Within r2SCAN, Co3WN5 [I4/mmm] (remark: the magnetic order is undecided) is found to have a magnetic moment of 0.00 μB per atom.
Within r2SCAN, Sr2Zn2SiN4 [Ccce] is found to have a volume per atom of 13.3 Å³ per atom.
Within r2SCAN, YNbF6 [P-1] is found to have an E_f of -3.72 eV/atom.
Within r2SCAN, Mn2Pt [Cmcm] is found to have a volume per atom of 14.7 Å³ per atom.